Simulation summary

Q: What does LAK on r²SCAN geometries give for a Zn atom (bonded to 4 O; 2.73 Å from the defect) at an O vacancy holding one H (charge +1; as H on metal; the missing O was bonded to 3 Ga; nearest metals Ga at 1.8 Å, Ga at 2.3 Å, Ga at 2.8 Å, Ga at 3.0 Å and Ga at 3.1 Å) in amorphous In-Ga-Zn oxide (In:Ga:Zn = 1:4:1) (remark: such values missed their lab check; a learned potential made the glass)?
A: The quadrupole coupling C_Q of ⁶⁷Zn is 17.5 MHz.

Task: estimate the ωB97M-V/SMD//B3LYP-D4 result for neutral hydrolysis of the P–O bond in PO(OH)2-OSi(OH)3 (a cluster model of phosphosilicate glass) in aqueous solution (3 further explicit waters, in pure water, a second alternative to the lowest path found, dissociative path) (remark: this method missed its lab check; rough, as a constrained structure stands in for a saddle).
Answer: Gibbs energy barrier at 25 °C (largest rise from the reactants or any minimum reached first) 158.9 kJ/mol

Q: What does DD-PBE0 on r²SCAN geometries give for interstitial Mo in amorphous Zn2SiO4 (electron chemical potential at midgap) (remark: not checked against measurements; a learned potential made the glass; a higher charge may be more stable)?
A: The most stable charge state is 3 e.

Q: What does RPBE at r²SCAN's lattice give for the Va_O–H_i center in MgO (magnesium monoxide) (charge +1, Oh symmetry, local vibrational mode: the only one, 3-fold degenerate) (remark: the H fills the vacancy)?
A: The harmonic wavenumber is 1011 cm-1.